Calculated properties

We ran RPA@r²SCAN on Pd4Ca2SiGeAs2 (Amm2) and found that its E_mix (ref. CaPd2SiAs and CaPd2GeAs, both I4mm) is -2.534 meV/atom.